First-principles data

[HSE06+SOC] ZnSe/Si₀.₀₃₁₂₅Ge₀.₉₀₆₂₅Sn₀.₀₆₂₅, strained to Ge (110): band offset VBM(ZnSe) − VBM(Si₀.₀₃₁₂₅Ge₀.₉₀₆₂₅Sn₀.₀₆₂₅) = -1.649 eV, calculated band gap Eg of ZnSe = 2.319 eV, calculated band gap Eg of Si₀.₀₃₁₂₅Ge₀.₉₀₆₂₅Sn₀.₀₆₂₅ = 0.537 eV
[r2SCAN+rVV10 with HSE06 band edges] tetragonal AlInP₂(001) [zincblende (100)]/cubic GaAs(100) heterostructure, coincidence cell 2 (remark: not checked against measurements): band offset VBM(AlInP₂) − VBM(GaAs) = -0.73 eV, band offset CBM(AlInP₂) − CBM(GaAs) = 0.16 eV; vs experimental value: the interface of GaAs with In0.5Al0.5P: valence band offset = 0.62 eV (GaAs's edge is the higher), conduction band offset = 0.31 eV (In0.5Al0.5P's edge is the higher)